We ran r2SCAN+U on TiV2O4 in C2/m and found that its volume is 10.6 Å³/atom.